Simulation summary

formula  space group  case  functional  result
33R-SiC  -  biaxial ε_∥ = +1.5%, (0001) plane  PET-OMat-S (machine-learned potential)  strain-induced change in total energy 8.059 meV/atom; average in-plane stress (σ_xx + σ_yy)/2 (tensile > 0) 7.972 GPa
RbAgSe  P4/nmm  -  CAM-B3LYP  calculated minimum direct energy gap 3.980 eV